Simulation summary

We ran PET-OMat-S (machine-learned potential) on FeCo3S8 (space group R-3) (+2% biaxial strain in the (0001) plane) and found that its volume is 14.1 Å3/atom.
We ran LDA on Co2NiCu (space group Cm, No. 8) and found that its volume is 10.2 Å3/atom.
We ran PBE+U on VRh3O6 (space group Cmmm, No. 65) and found that its highest spin moment of any atom is 1.980 μ_B.
When SiGe2N4 (space group P21/m, No. 11) (shear strain of +4.5% between the [001] and [010] directions) is calculated with HSE06@PBE, the theoretical min. direct gap is 4.292 eV.
We ran MACE-MPA-0 (machine-learned potential) on cubic perovskite barium metatitanate (Pmmm initial structure) and found that its Poisson's ratio (Hill) is 0.247, its longitudinal acoustic velocity (polycrystalline average) is 7.268 km/s, its transverse wave speed c_T in a polycrystalline solid is 4.212 km/s and its Debye temperature (elastic) is 590.3 K. Experiment gives BaTiO3 (P4mm) a Poisson's ratio of 0.31 (ceramic, density 5.5 g/cm3), a longitudinal speed of sound of 5.5 km/s (sample density 5.6 g/cm3) and a transverse speed of sound of 3160 m/s, or 3.16 km/s (298 K, poled ceramic, constant D (piezoelectrically stiffened)).
When ordered Mg0.2Cd0.2Hg0.6Se (space group Imm2, No. 44) is calculated with PET-OMat-S (machine-learned potential), the bulk modulus B_0 is 43 GPa.
We ran GGA-PBE on ZrSi2N4 (space group P21/m) and found that its theoretical band-gap energy is 1.95 eV.
We ran r²SCAN on Mn3FeCr8O16 (space group Cm, No. 8) and found that its magnetic moment per atom is 0.04 Bohr magnetons per atom.
When ordered In0.5Ga0.5P0.5As0.5 (space group Pmn21, No. 31) is calculated with GGA-PBE, the volume is 25.0 Å3/atom.
We ran GGA-PBE on monoclinic hafnium(IV) oxide (space group P21/c, No. 14) ((010)-plane biaxial strain: -1.5%) and found that its maximum first-shell bond length around oxygen is 2.253 Å and its lattice strain perpendicular to the (010) planes is 1.182 %.
We ran vdW-DF-cx on PbMgS2 (space group R3m) and found that its volume is 28.7 Å3/atom.
We ran GGA-PBEsol on ordered Mg0.5Cd0.25Zn0.25O (space group P4/mmm, No. 123) and found that its a-axis length is 4.402 Å, its lattice parameter c is 4.402 Å, its mass density is 5.654 g cm⁻³, its mean distance to the closest neighbouring atom is 2.201 Å, its shortest center-to-vertex distance in the Mg coordination polyhedron is 2.201 Å and its maximum first-shell bond length around magnesium is 2.201 Å.
When Pb3TeO6 (space group Cmcm, No. 63) (in the Pb3SeO6 lattice) is calculated with LAK, the average electron effective mass is 0.50 m_e.
We ran GGA-PBE on ordered Sc0.875In0.125N (space group R-3m, No. 166) (shear strain of +1.12% between the [0001] and [1-100] directions) (remark: doubtful: the gap is so narrow that the bands may be inverted) and found that its m_h* (harmonic average over directions) is 0.390 m_e.
We ran PET-OMat-S (machine-learned potential) on ordered Ge2.5Si0.5N4 (space group F-43m, No. 216) and found that its Hill-averaged shear modulus G_H is 171.8 GPa, its modulus of elasticity (Hill average) is 409.1 GPa, its single-crystal elastic constant C11 is 378.4 GPa, its single-crystal elastic constant C12 is 141.7 GPa and its single-crystal elastic constant C44 is 220.6 GPa.
When B6N5P (space group P-62m) (at 6 GPa) is calculated with rev-vdW-DF2, the a-axis length is 4.543 Å, the lattice parameter c is 5.981 Å, the mass density is 2.576 g cm⁻³, the mean distance to the closest neighbouring atom is 1.488 Å, the shortest center-to-vertex distance in the N coordination polyhedron is 1.415 Å and the maximum first-shell bond length around nitrogen is 1.518 Å.
When defect chalcopyrite cadmium selenogallate (space group I-4, No. 82) (+4.5% biaxial (001) strain at constant perpendicular cell length) is calculated with r²SCAN, the mean distance to the closest neighbouring atom is 2.485 Å, the shortest center-to-vertex distance in the Ga coordination polyhedron is 2.443 Å and the maximum first-shell bond length around gallium is 2.457 Å.
When MoReSe4 (space group Cm) (-1.2% uniaxial strain along [100]) is calculated with rev-vdW-DF2, the a-axis length is 13.07 Å, the lattice parameter b is 3.261 Å, the lattice parameter c is 5.735 Å, the mass density is 8.213 g cm⁻³, the mean distance to the closest neighbouring atom is 2.522 Å and the shortest center-to-vertex distance in the Re coordination polyhedron is 2.500 Å.
When Li3As (space group P6/mmm) is calculated with GGA-PBE (remark: without LO-TO splitting), the maximum zone-center phonon frequency (no LO-TO splitting) is 487 1/cm.
We ran GGA-PBEsol on MgZn2O3 (space group I-4m2) (-0.5% biaxial strain in the (100) plane) (remark: without LO-TO splitting) and found that its maximum zone-center phonon frequency (no LO-TO splitting) is 581 1/cm.
When low quartz (silicon(IV) oxide) ((11-20)-plane biaxial strain: +0.75%) is calculated with GGA-PBEsol, the a-axis length is 4.969 Å, the lattice parameter c is 5.475 Å, the mass density is 2.568 g cm⁻³, the mean distance to the closest neighbouring atom is 1.617 Å, the shortest center-to-vertex distance in the Si coordination polyhedron is 1.617 Å and the maximum first-shell bond length around silicon is 1.621 Å. When unstrained SiO2 (quartz, P3121) is measured, the density is 2.66 g/cm³ (specific gravity). When unstrained SiO2 (α-quartz, P3121) is measured, a = 4.9, c = 5.397 Å (single crystal).
When ZrTiO4 (space group Cmmm) (-2.4% biaxial strain in the (100) plane, other dimensions held) is calculated with GGA-PBE, the strain energy E_s is 25.34 meV/atom and the average in-plane normal stress (+ tensile, − compressive) is -14.60 GPa.
When LiPbN (space group P42/mmc, No. 131) (at 4.5 GPa) is calculated with PET-MAD-S 1.6 (machine-learned potential), the volume is 15.9 Å3/atom.
When SnSSe (space group R3m) (on the lattice of WSSe) is calculated with optB88-vdW, the electronic DOS in a window of about ±0.2 eV centered on the Fermi energy is 0.689 states/eV per atom and the average electron speed at the Fermi level is 6.063 10⁵ m/s.